Computed values

Crystal; Space group; System; Theory; a-axis lattice constant [Å]; c-axis lattice parameter [Å]; Average distance from the dopant site to its 3 nearest neighbors [Å]; Relative change in volume per atom [%]
ordered In0.25Ga0.75Se; #156; point defect Bi_Se (site 4 of 4), substitution level 1/16; r²SCAN+D3(BJ); 3.846; 16.19; 2.692; 1.113